We ran r²SCAN with HSE06's shift on amorphous germanium-arsenic-selenium (45 at.% Ge, 17 at.% As and 38 at.% Se) (remark: a learned potential made the glass) and found that its refractive index at 1550 nm is 3.843. We ran r²SCAN with HSE06's shift on amorphous arsenic-selenium (39 at.% As and 61 at.% Se) (remark: a learned potential made the glass) and found that its refractive index at 1550 nm is 2.952. We ran r²SCAN+rVV10 on a-Ge-Si-La-O (cation ratio Ge:Si:La = 50:27:23) (remark: a learned potential made the glass) and found that its density is 4.229 g/cm³, its Young's modulus is 64.2 GPa, its mean coordination of the cations is 4.86, its mean bond length is 1.992 Å and its formation energy is -2.52 eV/atom. When amorphous silicon-nitrogen-oxygen (53 at.% Si, 39 at.% N and 8 at.% O, 2.788 g/cc) is calculated with r²SCAN with HSE06's shift (remark: a learned potential made the glass; this method failed a lab check: refractive index), the refractive index at 633 nm is 2.735. When amorphous Si₀.₉₁Ca₀.₀₉OxNy (N/(N+O) = 0.29) is calculated with r2SCAN (remark: a learned potential made the glass), the static dielectric constant is 5.86. When amorphous germanium-arsenic-selenium (28 at.% Ge, 41 at.% As and 31 at.% Se) is calculated with r²SCAN with HSE06's shift (remark: a learned potential made the glass), the refractive index at 1550 nm is 3.455. We ran r²SCAN with HSE06's shift on amorphous germanium-silicon-antimony-tellurium (6 at.% Ge, 11 at.% Si, 6 at.% Sb and 77 at.% Te) (remark: a learned potential made the glass; this method failed a lab check: Tauc gap, between like materials) and found that its calculated Tauc gap is 0.657 eV. When a-ITZO (Sn:Zn:In = 51:35:14) is calculated with r²SCAN with HSE06's shift (remark: a learned potential made the glass), the refractive index at 633 nm is 2.087. We ran r²SCAN+rVV10 on amorphous Zr68Al17Hf15 oxide (remark: a learned potential made the glass) and found that its density is 5.893 g/cm³, its Young's modulus is 146 GPa, its mean coordination of the cations is 6.31, its mean bond length is 2.090 Å and its formation energy is -3.61 eV/atom. We ran r2SCAN on amorphous molybdenum-aluminum-yttrium-zirconium (40 at.% Mo, 23 at.% Al, 20 at.% Y and 17 at.% Zr) (remark: a learned potential made the glass) and found that its density is 6.397 g/cm³, its mean coordination is 12.2, its mean bond length is 3.057 Å and its formation energy is 0.0224 eV/atom. We ran r²SCAN+rVV10 on amorphous Hf83Al17 oxynitride with 50% N (remark: a learned potential made the glass) and found that its density is 9.110 g/cm³, its Young's modulus is 166 GPa, its mean coordination of the cations is 5.58, its mean bond length is 2.102 Å and its formation energy is -2.60 eV/atom. When amorphous Ge37S63 is calculated with r²SCAN with HSE06's shift (remark: a learned potential made the glass), the refractive index at 1550 nm is 2.244.